DFT results

Within r²SCAN ΔSCF on r²SCAN+rVV10 geometries, a surface Ir atom (bonded to 9 Ir, and to Al of the adsorbate; level with the adsorbate-free surface's top heavy atom) beside intact adsorbed AlMe2Cl on Ir(111) (clean surface) (at a coverage of 0.98/nm²) (remark: its lab check passed, but had no case like this; partly dissociated, with a bond stretched by over 18%) is found to have an Ir 4f7/2 BE (vs. E_F, one-point calibration to experiment) of 60.29 eV, an Ir 4f7/2 chemical shift referenced to the substrate's own Ir 4f7/2 line of -0.52 eV, an Ir 4f7/2 CLS in the initial-state approximation, relative to the substrate peak of -0.61 eV and a core-hole screening contribution to the Ir 4f7/2 BE shift relative to the substrate signal of 0.09 eV. Within CCSD(T)//ωB97X-D3(BJ), gaseous AsO2H (name: hydridodioxoarsenic) (remark: not checked against measurements) is found to have a vertical IP of 11.92 eV, an adiabatic ionization potential of 11.48 eV, a vertical first electron affinity of 0.60 eV, an adiabatic electron affinity (AEA) of 1.95 eV and a negative-ion vertical detachment energy of 2.90 eV. Within r²SCAN, vacancy-mediated silver diffusion in TiSi₂ (titanium disilicide) [Fddd, orthorhombic] (on the Si sublattice, in a pair with one Si vacancy, cell setting with a < b < c) (remark: not checked against measurements; activation energies built on it missed their lab check) is found to have an in-plane migration barrier, (001) plane of 1.03 eV, an upper bound on the migration barrier for three-dimensional diffusion of 1.25 eV and a highest saddle-point energy for solute jumps, relative to the most stable solute–vacancy pair of 0.81 eV. An ordered alloy with As substituting for 1 of 16 Si atoms in Si (silicon) [Fd3̄m, cubic] (F4̄3m Si₁₅As cell, zero net charge, (111)[112̄] shear deformation with all other strains free to relax) was studied in r²SCAN, where its relative change in shear-plane spacing at 1.4% shear strain equals 0.0 %, its relative change in shear-plane spacing at 3.5% shear strain equals 0.1 %, its relative change in shear-plane spacing at 7% shear strain equals 0.3 %, its relative change in shear-plane spacing at 10.5% shear strain equals 0.5 %, its relative change in shear-plane spacing at 14% shear strain equals 0.6 % and its relative change in shear-plane spacing at 17.5% shear strain equals 0.7 %. GaPt₂ [Pmma, orthorhombic] (r2SCAN-relaxed structure, b < c < a) was studied in r²SCAN + SOC, where its areal ballistic conductance for transport normal to the (111) plane equals 0.129 ×10¹⁵ S/m². The etch step (*Ge)2(*GeF)GeF + HF(g) → (*Ge)2GeF2 + *GeHF (HF breaking the Ge-Ge dimer bond) on Ge(100)-(2×1), with one F on each dimer atom (1.28 nm² cell) was studied in transition-state theory on r²SCAN+rVV10 (remark: this method missed its lab check on barriers), where its log₁₀ of the barrier-crossing rate (s⁻¹ per free site) from the gas phase at 25 °C and 1 Torr equals -9.8, its log₁₀ of the barrier-crossing rate (s⁻¹ per free site) from the gas phase at 250 °C and 1 Torr equals -4.2, its log₁₀ of the barrier-crossing rate (s⁻¹ per free site) from the gas phase at 600 °C and 1 Torr equals -1.1, its log10 k (k in s⁻¹, reaction from the adsorbed state, 25 °C) equals -7.7, its log10 k (k in s⁻¹, reaction from the adsorbed state, 250 °C) equals 1.2 and its log10 k (k in s⁻¹, reaction from the adsorbed state, 600 °C) equals 5.9. the gas-phase reaction BCl2(NHMe) → BCl2 + NHMe was studied in a collision-limit estimate on ωB97M-V//PBE0-D3(BJ) (remark: not checked against measurements), where its common logarithm of an upper bound on the high-pressure-limit rate constant in s⁻¹ at 200 °C equals -41.7, its common logarithm of an upper bound on the high-pressure-limit rate constant in s⁻¹ at 300 °C equals -31.0 and its common logarithm of an upper bound on the high-pressure-limit rate constant in s⁻¹ at 400 °C equals -23.6. Within DD-PBE0 on HSE06 geometries, antisite aluminum on the nitrogen sublattice (Al_{N}) in AlN (aluminum nitride) (charge -1, spin 1/2, about Cs symmetry, nucleus: N with 4 Al at 1.86 to 1.91 Å, 3.15 Å from the atom with the most spin, mean of 2 alike) is found to have an a_iso(¹⁴N) of 21.7 MHz, a ¹⁴N anisotropic hyperfine constant b (A∥ = a + 2b) of 3.46 MHz and a Voronoi spin population of the atom of 0.072 electrons.